* rocksalt germanium carbide, (001) facet, 6.5 Å thin film: GGA-PBEsol (remark: doubtful) density of states within about 0.2 eV of the Fermi level 0.448 states/eV per atom
* orthorhombic CoNiAl2 [Pmm2, No. 25], (110) facet, 8.7 Å thin film: GGA-PBEsol density of states within about 0.2 eV of the Fermi level 0.882 states/eV per atom